Simulation summary

compound & symmetry & theory & hyperbolic bandwidth [eV] & average imaginary part of the interband relative permittivity (800–2500 nm) \\
\hline
La2Pt3Ge (lanthanum platinum germanide) & Fmmm & r2SCAN & 0.00 & 46 \\